Simulation summary

zircon-type HfSiO4, substitutional Ti on the Hf site complexed with the Si vacancy (Ti_Hf–V_Si), charge -3, spin 1/2, about Cs symmetry, nucleus: O with 2 Hf at 2.05 to 2.12 Å and 1 O at 2.21 Å, with the most spin by DD-PBE0 on HSE06 geometries -> a_iso(¹⁷O) -66.4 MHz, ¹⁷O anisotropic HFCC A_aniso (A∥ = A_iso + 2A_aniso) -131 MHz, e²qQ/h for ¹⁷O -14.8 MHz, net spin within the atom's Voronoi cell 0.873 electrons
sapphire (Al2O3), substitutional Ge on the Al site complexed with substitutional Ge on the Al site (Ge_Al–Ge_Al), charge +1, spin 1/2, about C3 symmetry, nucleus: O with 3 Al at 1.85 to 2.00 Å and 1 Ge at 1.89 Å, 1.89 Å from the atom with the most spin, mean of 3 alike by HSE06 (remark: this charge is never the stable one) -> a_iso(¹⁷O) -125 MHz, ¹⁷O anisotropic HFCC A_aniso (A∥ = A_iso + 2A_aniso) -18.8 MHz, net spin within the atom's Voronoi cell 0.110 electrons, local s-channel spin population (PAW-sphere projection) 0.014 electrons, site-projected net spin of p character (PAW sphere) 0.088 electrons
HfZrO4 (space group Pc), C on O's site next to W on Hf's site, polar orthorhombic phase, Hf and Zr in alternate (001) planes, charge -1, spin 1/2, on the O site with 1 Hf and 2 Zr at a mean 2.11 Å, about C1 symmetry, nucleus: O with 1 Hf at 2.04 Å, 1 W at 2.09 Å and 1 Zr at 2.11 Å, 2.09 Å from the atom with the most spin by r2SCAN on HSE06 geometries (remark: in a test radical the isotropic part was over 25% off the all-electron value) -> a_iso(¹⁷O) -7.00 MHz, ¹⁷O anisotropic HFCC A_aniso (A∥ = A_iso + 2A_aniso) -5.03 MHz
beta-Ga2O3 (space group C2/m), substitutional C on the O site complexed with substitutional Fe on the Ga site (C_O–Fe_Ga), charge +3, spin 2, on the Ga site with 6 O at a mean 2.00 Å and the O site with 3 Ga at a mean 1.87 Å, about Cs symmetry, nucleus: O with 3 Ga at 1.87 to 2.09 Å and 1 Fe at 2.15 Å, 2.15 Å from the atom with the most spin by DD-PBE0 on HSE06 geometries -> a_iso(¹⁷O) -11.1 MHz, ¹⁷O anisotropic HFCC A_aniso (A∥ = A_iso + 2A_aniso) -2.68 MHz, e²qQ/h for ¹⁷O 3.41 MHz, net spin within the atom's Voronoi cell 0.057 electrons
B1 MgO, substitutional Li on the Mg site complexed with substitutional N on the O site (Li_Mg–N_O), charge +1, spin 1/2, about C1 symmetry, nucleus: O with 6 Mg at 2.09 to 2.14 Å, 2.79 Å from the atom with the most spin by PBEsol on HSE06 geometries (remark: this charge is never the stable one) -> a_iso(¹⁷O) -0.32 MHz, ¹⁷O anisotropic HFCC A_aniso (A∥ = A_iso + 2A_aniso) -3.07 MHz, e²qQ/h for ¹⁷O -0.71 MHz, net spin within the atom's Voronoi cell 0.018 electrons
InGaZnO4 (space group P2/m), substitutional N on the O site complexed with substitutional N on the O site (N_O–N_O), Ga and Zn ordered in rows, charge +1, spin 1/2, on the O site with 2 Ga and 2 Zn at a mean 1.99 Å and the O site with 2 Ga and 2 Zn at a mean 1.99 Å, about C2h symmetry, nucleus: O with 2 Ga at 1.87 to 1.93 Å and 2 Zn at 1.98 to 2.25 Å, 2.83 Å from the atom with the most spin, mean of 4 alike by r2SCAN on HSE06 geometries (remark: in a test radical the isotropic part was over 25% off the all-electron value) -> a_iso(¹⁷O) 1.60 MHz, ¹⁷O anisotropic HFCC A_aniso (A∥ = A_iso + 2A_aniso) -1.89 MHz
rutile GeO2 (space group P42/mnm), N on O's site next to Si on Ge's site, charge 0, spin 1/2, about C2v symmetry, nucleus: O with 1 Si at 1.80 Å and 2 Ge at 1.89 to 1.93 Å, 2.58 Å from the atom with the most spin, mean of 4 alike by r2SCAN on HSE06 geometries (remark: in a test radical the isotropic part was over 25% off the all-electron value) -> a_iso(¹⁷O) -4.09 MHz, ¹⁷O anisotropic HFCC A_aniso (A∥ = A_iso + 2A_aniso) -3.69 MHz
monoclinic ZrO2, substitutional Co on the Zr site (Co_Zr), charge +2, spin 5/2, about C1 symmetry, nucleus: O with 1 Co at 2.08 Å and 3 Zr at 2.11 to 2.23 Å, 2.08 Å from the atom with the most spin by DD-PBE0 on HSE06 geometries (remark: a lower, rearranged state exists; the ground state is unsure) -> a_iso(¹⁷O) -12.5 MHz, ¹⁷O anisotropic HFCC A_aniso (A∥ = A_iso + 2A_aniso) -3.64 MHz, e²qQ/h for ¹⁷O -2.20 MHz, net spin within the atom's Voronoi cell 0.106 electrons
ZrSiO4 (space group I41/amd), substitutional P on the Si site (P_Si), charge -2, spin 1/2, about C1 symmetry, nucleus: O with 1 P at 1.66 Å and 2 Zr at 2.10 to 2.22 Å, 1.66 Å from the atom with the most spin by PBEsol on HSE06 geometries (remark: this charge is never the stable one) -> a_iso(¹⁷O) -41.3 MHz, ¹⁷O anisotropic HFCC A_aniso (A∥ = A_iso + 2A_aniso) -11.8 MHz, e²qQ/h for ¹⁷O -2.92 MHz, net spin within the atom's Voronoi cell 0.086 electrons
m-HfO2, substitutional Si on the Hf site complexed with substitutional Sn on the Hf site (Si_Hf–Sn_Hf), charge -1, spin 1/2, about C1 symmetry, nucleus: O with 3 Hf at 2.14 to 2.27 Å and 1 Sn at 2.33 Å, 2.33 Å from the atom with the most spin by HSE06 (remark: this charge is never the stable one) -> a_iso(¹⁷O) -72.5 MHz, ¹⁷O anisotropic HFCC A_aniso (A∥ = A_iso + 2A_aniso) -14.0 MHz, e²qQ/h for ¹⁷O 1.12 MHz, EFG asymmetry parameter η 0.35, net spin within the atom's Voronoi cell 0.102 electrons, local s-channel spin population (PAW-sphere projection) 0.008 electrons
quartz (SiO2) (space group P3221), substitutional C on the O site complexed with substitutional S on the O site (C_O–S_O), charge +1, spin 1/2, about C1 symmetry, nucleus: O with 2 Si at 1.60 to 1.62 Å, 2.73 Å from the atom with the most spin by r2SCAN on HSE06 geometries (remark: in a test radical the isotropic part was over 25% off the all-electron value) -> a_iso(¹⁷O) -23.8 MHz, ¹⁷O anisotropic HFCC A_aniso (A∥ = A_iso + 2A_aniso) -3.55 MHz
cubic Y2O3, substitutional Ca on the Y site complexed with substitutional Zr on the Y site (Ca_Y–Zr_Y), charge -1, spin 1/2, on the Y site with 6 O at a mean 2.28 Å and the Y site with 6 O at a mean 2.28 Å, about C1 symmetry, nucleus: O with 1 Zr at 2.15 Å and 3 Y at 2.25 to 2.32 Å, 2.15 Å from the atom with the most spin by r2SCAN on HSE06 geometries (remark: in a test radical the isotropic part was over 25% off the all-electron value) -> a_iso(¹⁷O) -13.8 MHz, ¹⁷O anisotropic HFCC A_aniso (A∥ = A_iso + 2A_aniso) -4.78 MHz
rutile SnO2 (space group P42/mnm), Co on Sn's site, charge +1, spin 1, about C2v symmetry, nucleus: O with 1 Co at 1.91 Å and 2 Sn at 2.09 to 2.11 Å, 1.91 Å from the atom with the most spin, mean of 4 alike by HSE06 (remark: the ground state is unsure) -> a_iso(¹⁷O) -3.82 MHz, ¹⁷O anisotropic HFCC A_aniso (A∥ = A_iso + 2A_aniso) -7.16 MHz, e²qQ/h for ¹⁷O 7.12 MHz, EFG asymmetry parameter η 0.74, net spin within the atom's Voronoi cell 0.026 electrons, local s-channel spin population (PAW-sphere projection) 0.001 electrons
rutile TiO2 (space group P42/mnm), Ir on Ti's site, charge +1, spin 1, about D2h symmetry, nucleus: O with 3 Ti at 1.88 to 1.99 Å, 5.39 Å from the atom with the most spin, mean of 4 alike by r2SCAN on HSE06 geometries (remark: in a test radical the isotropic part was over 25% off the all-electron value) -> a_iso(¹⁷O) -0.37 MHz, ¹⁷O anisotropic HFCC A_aniso (A∥ = A_iso + 2A_aniso) -0.43 MHz